| formula | symmetry | method | volume per atom [Å^3/atom] |
|---|---|---|---|
| orthorhombic Ir2Ta intermetallic | Pnma, no. 62 | DFT-PBEsol | 15 |